Simulation summary

* amorphous Ga-Zn oxide (Ga:Zn = 1:1), O atom (bonded to 2 Ga and 2 Zn; 3.38 Å from the defect) at an O vacancy with one H 2.5 Å away (charge -1; as H on metal; the missing O was bonded to 1 Ga and 2 Zn; the metals nearest to the vacant site are Ga at 1.6 Å, Zn at 1.7 Å, Zn at 2.2 Å, Ga at 2.9 Å and Ga at 3.3 Å): r²SCAN (remark: not checked against measurements; a learned potential made the glass; metals trap two of the electrons; without the cell's charged background, about 0.2 eV higher per unit of positive charge; with the core hole its sign may differ) O 1s binding energy shift in the initial-state approximation, relative to the O mean in the pristine film 0.39 eV, initial-state O 1s core-level shift (CLS) from the same atom's binding energy in the pristine structure -0.17 eV